Calculated properties

PF2/Co(0001) / rev-vdW-DF2 / minimum adsorbate–surface P–Co distance 2.11 angstrom / F–P bond distance in the adsorbate 1.61 angstrom